Calculated properties

1. (0001) surface of α-quartz (SiO<sub>2</sub>) with 9.7 geminal silanol groups per nm², N atom (in C12H33HfN4; bonded to 2 C and Hf; one of 3 alike) of reacted Hf(NEtMe)4 (turned into C12H33HfN4 (with H from the slab, on O)), 0.70 nm⁻² coverage: r2SCAN+rVV10 (remark: other products may be lower) d<sub>min</sub>(N–C) 1.45 Å, largest bond length d(N–C) 1.46 Å, length of the N–Hf bond 2.03 Å, height z (z = 0 at the top heavy atom of the adsorbate-free surface) 2.7 Å
2. bare CoSi2(111), ending in a Si-Co-Si trilayer, N atom (in C6H16NSi; bonded to 2 C and Si, and to Si of the surface) of reacted SiH3(NiPr2) (split into C6H16NSi (on Co and Si) and H (on Co and Si)), coverage 0.91 per nm²: r2SCAN+rVV10 (remark: other products may be lower) d<sub>min</sub>(N–C) 1.51 Å, largest bond length d(N–C) 1.52 Å, length of the N–Si bond 1.85 Å, adsorbate–surface N–Si bond length 2.17 Å, height z (z = 0 at the top heavy atom of the adsorbate-free surface) 2.3 Å
3. bare Cu(111) slab, N atom (bonded to 2 C) of intact adsorbed 1,2,4-triazole, 1.14 nm⁻² coverage: r2SCAN+rVV10 d<sub>min</sub>(N–C) 1.32 Å, largest bond length d(N–C) 1.35 Å, height z (z = 0 at the top heavy atom of the adsorbate-free surface) 4.4 Å
4. clean (0001)-oriented α-Al<sub>2</sub>O<sub>3</sub> surface, N atom (bonded to 2 C and Zr, and to Al of the surface; one of 3 alike) of intact adsorbed Zr(NMe2)4, 0.73 nm⁻² coverage: r2SCAN+rVV10 d<sub>min</sub>(N–C) 1.47 Å, largest bond length d(N–C) 1.49 Å, length of the N–Zr bond 2.34 Å, adsorbate–surface N–Al bond length 1.90 Å, height z (z = 0 at the top heavy atom of the adsorbate-free surface) 2.2 Å
5. pristine NiAl (110) facet, N atom (in C6H18N3Si; bonded to 2 C and Si) of reacted SiH(NMe2)3 (split into C6H18N3Si (on Al and Ni) and H (on Ni)), 1.08 nm⁻² coverage: r2SCAN+rVV10 (remark: other products may be lower) d<sub>min</sub>(N–C) 1.44 Å, largest bond length d(N–C) 1.45 Å, length of the N–Si bond 1.73 Å, height z (z = 0 at the top heavy atom of the adsorbate-free surface) 3.4 Å
6. clean amorphous InGaZnO<sub>4</sub>, N atom (bonded to 2 C and Ti, and to Ga of the surface) of intact adsorbed Ti(NMe2)4, 0.86 nm⁻² coverage: r2SCAN+rVV10 (remark: one small patch, and a learned potential made the glass; at best metastable, as a reacted form is lower) d<sub>min</sub>(N–C) 1.46 Å, largest bond length d(N–C) 1.47 Å, length of the N–Ti bond 2.20 Å, adsorbate–surface N–Ga bond length 1.97 Å, height z (z = 0 at the top heavy atom of the adsorbate-free surface) -0.2 Å
7. β-Si<sub>3</sub>N<sub>4</sub> (0001) facet functionalized with NH<sub>2</sub> at 6.0/nm² and NH at 6.0/nm², N atom (in C4H14N3Zr; bonded to 2 C and Zr; one of 2 alike) of the adsorbed product of the step N-Zr(NMe2)3* + NH3 → N-Zr(NH2)(NMe2)2* + HNMe2 (earlier: Zr(NMe2)4 binds at N-H and loses NMe2 as HNMe2), 0.67 nm⁻² coverage: r2SCAN+rVV10 (remark: the product may have lower forms) d<sub>min</sub>(N–C) 1.44 Å, largest bond length d(N–C) 1.45 Å, length of the N–Zr bond 2.06 Å, height z (z = 0 at the top heavy atom of the adsorbate-free surface) 3.0 Å
8. adsorbate-free Si(100) with buckled Si-Si dimers in a p(2×2) arrangement, N atom (in C2H6N; bonded to 2 C, and to Si of the surface) of the adsorbed product of the step HfCp(NMe2)3 → Hf(C5H5)(NMe2)2* + NMe2*, 0.85 nm⁻² coverage: r2SCAN+rVV10 (remark: the product may have lower forms) d<sub>min</sub>(N–C) 1.45 Å, largest bond length d(N–C) 1.46 Å, adsorbate–surface N–Si bond length 1.75 Å, height z (z = 0 at the top heavy atom of the adsorbate-free surface) 1.4 Å